1. Mo(110) with a (2×1) array of threefold-coordinated O adatoms at a coverage of 0.5 ML, reaction [C4H9S]* + HfCl4 → Cl* + [C4H9S]HfCl3* at a full inhibitor layer of butanethiol (bound by BuSH → C4H9S* + ½ H2; 5.0 per nm²), less one molecule per cell,, supercell area of 1.82 nm²: optB88-vdW//r²SCAN+rVV10 (remark: not checked against measurements; the reference layer relaxed to a lower form) reaction energy from the separated reactants to the adsorbed products -1.43 eV, net reaction energy with reactants and products at infinite separation 1.81 eV
2. amorphous Al₂O₃ with no terminating surface groups, reaction HfCl4 → HfCl3* + Cl* at a full inhibitor layer of aniline (bound by aniline → C6H6N* + H*; 2.7 per nm²), supercell area of 1.11 nm²: r²SCAN+rVV10 (remark: not checked against measurements; one patch of a glass that a learned potential made; other bonds change too) reaction energy from the separated reactants to the adsorbed products -0.31 eV